Calculated properties

Formula  Space group  Theory  Wannier-Mott exciton binding energy [eV]  a$_{exc}$ (Wannier-Mott) [Å]
ZrSiS4  C2/m  the Wannier-Mott model (on r²SCAN's masses and permittivity)  0.153  7.7
triclinic GaTeCl  No. 1  the Wannier-Mott model (on r²SCAN's masses and permittivity)  0.258  5.4
tetragonal SnN$_2$H$_2$  No. 122  the Wannier-Mott model (on r²SCAN's masses and permittivity)  0.259  8.1
RbCaH3  Pm-3m  the Wannier-Mott model (on r²SCAN's masses and permittivity)  0.584  4.1